Simulation summary

[r2SCAN+rVV10] bare NiSi(010), in the setting Pnma, whose b is the shortest axis, N atom (bonded to C and Ta) of intact adsorbed Ta(NtBu)(NEt2)3, coverage 0.44 per nm² (remark: the thin slab distorts; the surface is metastable, as it has a lower form): bond length d(N-C) = 1.44 Å, bond length d(N-Ta) = 1.77 Å, height relative to the topmost heavy atom of the surface before adsorption = 4.7 Å
[dielectric-dependent r2SCAN hybrid on r2SCAN geometries] Si (Fd3̄m), Si-site Nb at a full 60° dislocation, Burgers vector 1/2⟨110⟩, line along ⟨110⟩, glide plane (111), core structure: glide set, with a 5/7 ring and its core atoms paired along the line, one defect per 15.4 Å of line (remark: the same calculation in r2SCAN missed its lab check): binding energy to the dislocation (positive = attractive) for a mid-gap Fermi level, charge state +1 at the core and 0 in the bulk = 1.68 eV
[one-shot HSE06 on r2SCAN+rVV10 orbitals and geometries] a free-standing (100) film of 6 cation layers cut from monoclinic (P21/c) Hf0.5Zr0.5O2, Hf and Zr in alternate planes, with 1 × (O replaced by 2 F) on each face per 27 Å² cell (remark: not checked against measurements; the k-mesh can miss a band edge): EA (bulk band edge, mean of both faces) = 4.32 eV
[DFT (r2SCAN)] Si₃Ge:In (P-4m2, [In] = 3.8×10²⁰ cm⁻³, 3.12% of Ge sites), ordered alloy supercell, periodic charge-neutral doping, pristine r2SCAN lattice constants, SOC not included (remark: the same calculation in HSE06 missed its lab check): calculated doped-minus-undoped band gap difference using the host-like band edges = -0.100 eV
[ωB97M-V/SMD//B3LYP-D4] first transition state in the aqueous oxidation of the Si-Si bond of SiH2(OH)-SiH3 (a cluster model of silicon) by H2O2 with F⁻, 3 further explicit waters, etchant at 1 mol/L, its parts already together, multistep oxidation; at this point: Si-O forms and H transfer (remark: the vibrations don't confirm a saddle): Wiberg index of the scissile Si–Si bond to the leaving group = 0.96, IAO atomic charge at the Si centre = 0.86 e, q_IAO(leaving Si) = 0.34 e, Wiberg bond order of the Si–O bond being formed = 0.15
[r2SCAN+rVV10] antipolar orthorhombic (Pbca) HfO2 with Sc on 6.25% of the cation sites and W on 3.12% of the cation sites, stress-free, one quasi-random Hf29Sc2WO64 cell: average QTAIM atomic charge of Sc = 2.14 e, average QTAIM atomic charge of Hf = 2.73 e, average QTAIM atomic charge of W = 3.15 e, average QTAIM atomic charge of O = -1.35 e
[DFT (r2SCAN)] amorphous In-Ga-Zn oxide (In:Ga:Zn = 3:2:1), Zn atom (bonded to 4 O; 3.36 Å from the defect) at interstitial H (charge +1; as a hydroxyl; nearest metals Ga at 2.2 Å, Ga at 2.4 Å, Zn at 2.5 Å, In at 3.0 Å and In at 3.0 Å) (remark: such values missed their lab check; a learned potential made the glass): electric quadrupole interaction constant C_Q(⁶⁷Zn) = -20.3 MHz, electric field gradient asymmetry parameter = 0.20
[rev-vdW-DF2 with spin-orbit coupling] HfSSe (Se-Hf-S upward) on ZrS₂, AbC BaC stacked heterobilayer, stacking written from the bottom layer up, anion sites capitalized, lattice mismatch fully accommodated by strain (remark: not checked against measurements): E_v(Γ) vs. top-surface vacuum level = -5.764 eV, wavefunction weight on layer 1 from the bottom at the valence band edge E_v = 0.00 %, wavefunction weight on layer 2 from the bottom at the valence band edge E_v = 100 %, E_CBM at M w.r.t. the vacuum above the top surface = -5.521 eV, wavefunction weight on layer 1 from the bottom at the conduction band edge E_c = 98 %, wavefunction weight on layer 2 from the bottom at the conduction band edge E_c = 2 %